DFT results

At the transition-state theory on HSE06-D3(BJ)//r²SCAN+rVV10 level, the reaction Si-O-H* + InMe3 → Si-O-InMe2* + CH4 (next cycle's ligand exchange; following O-H* + SiCl4 → O-SiCl3* + HCl and then O-SiCl3* + H2O → O-SiCl2(OH)* + HCl and then O-SiCl2(OH)* + H2O → O-SiCl(OH)2* + HCl and then O-SiCl(OH)2* + H2O → O-Si(OH)3* + HCl; the grafted Si is bonded to one O of the surface) on SiO₂(101) (α-cristobalite, 4.9 single silanols/nm²) (computational cell spanning 1.63 nm^2) (remark: r2SCAN+rVV10 missed its lab check on barriers) shows a common logarithm of the rate coefficient in s⁻¹ for reaction from the adsorbed state at T = 300 °C of 7.6 and a common logarithm of the rate coefficient in s⁻¹ for reaction from the adsorbed state at T = 400 °C of 8.4.